Computed values

monoclinic W₇Cr in No. 12 by GFN1-xTB (tight binding) → lowest ω_opt(Γ) (< 0 if imaginary) 99.15 cm⁻¹
Pb3CdTe4 in Imma by PET-OMat-S (machine-learned potential) → highest Gamma-point phonon wavenumber of the calculated cell 115.2 cm⁻¹, energy relative to the P4/mmm ordering -5.608 meV/atom